According to LDA, NaCl-type sodium bromide ([110] axis strained uniaxially by +2%) has an electron effective mass of 0.29 m₀.
At the HSEsol level, ZrSnCl6 (space group R-3) shows an electron effective mass of 0.62 m₀.
According to r2SCAN, In2Al5As4P3 (space group R3m) has an electron effective mass of 0.34 m₀.
At the PBEsol level, Sb3AsN4O4 (space group P1) shows an electron effective mass of 0.49 m₀.
At the r2SCAN+rVV10 level, InKCl4 (space group I4_1/a) shows an electron effective mass of 0.58 m₀.
According to r2SCAN, Al4PAs2Sb (space group I-4) has an electron effective mass of 0.29 m₀.
According to PBEsol, CuRbCl2 (space group P4/nmm) has an electron effective mass of 0.32 m₀.
According to HISS, Al2CuAgS4 (space group I-42m) has an electron effective mass of 0.26 m₀.
At the rVV10 level, InScN2 (space group C2/m) shows an electron effective mass of 0.46 m₀.
At the r2SCAN level, Mg2Be2SeTe3 (space group R3m) shows an electron effective mass of 0.38 m₀.
According to r2SCAN, BiMg2CaAs (space group P3m1) (remark: doubtful) has an electron effective mass of 0.13 m₀.
At the PBEsol level, SrBaNa2Sb2 (space group P-4m2) shows an electron effective mass of 0.19 m₀.
At the PBEsol level, TaAlF6 (space group Fm-3m) (remark: doubtful) shows an electron effective mass of 3.53 m₀.
At the mBEEF level, ZnHg4S4Te (space group I-4) (remark: doubtful: the gap is so narrow that the bands may be inverted) shows an electron effective mass of 0.03 m₀.
According to PBEsol, CdNaAgSiS4 (space group I-4) has an electron effective mass of 0.24 m₀.
According to PBEsol, LiRb4H5 (space group R-3m) (remark: doubtful) has an electron effective mass of 0.46 m₀.
At the PBEsol level, NaLaSeTe (space group R-3m) shows an electron effective mass of 1.60 m₀.
At the LDA level, AuAg2Na3Cl6 (space group C2/m) shows an electron effective mass of 0.52 m₀.
At the r2SCAN+D3(BJ)-ATM level, HfSe2IBr (space group C2) shows an electron effective mass of 0.72 m₀.
According to r2SCAN, TlHg2LiSe2S2 (space group C2) has an electron effective mass of 0.09 m₀.
At the PBEsol+D3 level, ZnCd2MgTe4 (space group Cm) shows an electron effective mass of 0.10 m₀.
According to r2SCAN, Mg2Ge2P3Bi (space group C2) has an electron effective mass of 0.19 m₀.
At the PBEsol level, Cs3LiBr4 (space group Pm-3m) shows an electron effective mass of 0.46 m₀.
According to rVV10, PtN2O2 (space group R-3m) (remark: doubtful: it relaxed to a cell whose proportions differ from the given one's by over 8%) has an electron effective mass of 3.71 m₀.
According to AK13, LuSc2InN4 (space group I4/mmm) has an electron effective mass of 0.45 m₀.
At the HSE03 level, Al3BN2P2 (space group Cm) shows an electron effective mass of 0.56 m₀.
According to r2SCAN, AlGa3Sb2P2 (space group Cmm2) (remark: doubtful) has an electron effective mass of 0.17 m₀.
According to PBEsol+D3(BJ), MgAgAuGeS4 (space group I-4) has an electron effective mass of 0.14 m₀.
At the HSE06 level, CdZnSr2O2Se2 (space group Cm) shows an electron effective mass of 0.24 m₀.
At the r2SCAN+D3(BJ)-ATM level, Ca2SnSe2S2 (space group Pbam) shows an electron effective mass of 0.32 m₀.
According to MS-B86bl, TiZr2S3Se3 (space group R3) has an electron effective mass of 0.64 m₀.
According to optB86b-vdW, CdLiCsO2 (space group P3m1) has an electron effective mass of 0.29 m₀.